First-principles data

formula  symmetry  functional  remark  atomic volume [Å^3/atom]
monoclinic Al3PAsSb  No. 8  DFT-PBEsol  -  24.0
orthorhombic PdNi2  No. 69  DFT-r2SCAN  -  12.1
tetragonal ScHf2Rh3  No. 123  PET-OMAD-S (machine-learned potential)  doubtful: it relaxed to a cell whose proportions differ from the given one's by over 8%  16.7
tetragonal Ti3MoWAl  No. 139  optB86b-vdW  -  15.9